First-principles data

When Sr2ZrRuO6 (#87) is calculated with SevenNet-0 (machine-learned potential), the atomic volume is 13 Å³/atom.